DFT results

Crystal  Symmetry  System  Method  Calculated lowest direct bandgap [eV]
beryllium zinc selenide Be3ZnSe4  P-43m  biaxially strained by +1.5% in the (110) plane, cell otherwise fixed  HSE06  3.568